{"formula": "Y2InSc3N6", "sg": "P3m1", "xc": "r2SCAN+SOC", "electron band mass [m_e]": 0.37}
{"formula": "La2BaO4", "sg": "Fd-3m", "xc": "MACE-MPA-0+D3(BJ) (machine-learned potential)", "longitudinal sound velocity vl (polycrystalline) [km s⁻¹]": 4.801, "polycrystalline transverse sound velocity [km s⁻¹]": 2.242, "θD^el [K]": 274.2}
{"formula": "LiN3 (lithium azide)", "sg": "C2/m", "xc": "PET-OMat-S (machine-learned potential)", "volume [Å3/atom]": 11.1}
{"formula": "Rb2BaThTe4", "sg": "P2/m", "xc": "DFT-PBEsol", "formation enthalpy [eV per atom]": -1.33}
{"formula": "IrRh3", "sg": "Pm-3m", "case": "-3% [001] uniaxial strain", "xc": "PET-OMat-S (machine-learned potential)", "volume [Å3/atom]": 14.0}
{"formula": "Ti2RuZn", "sg": "P4/mmm", "case": "-2% uniaxial strain along [001]", "xc": "MS1", "density of states within about 0.2 eV of the Fermi energy [states/eV per atom]": 0.381, "average Fermi velocity [10⁵ m/s]": 3.329, "strain energy [meV/atom]": 2.683, "stress along the uniaxial loading direction (positive for tension) [GPa]": -3.226}
{"formula": "NiPtGe2", "sg": "Pmc2_1", "xc": "DFT-PBEsol", "EPC constant λ": 0.252, "electron MFP at 300 K [nm]": 9.994}
{"formula": "Tl2BaSe4", "sg": "Cccm", "xc": "DFT-HSE06", "electron band mass [m_e]": 0.35}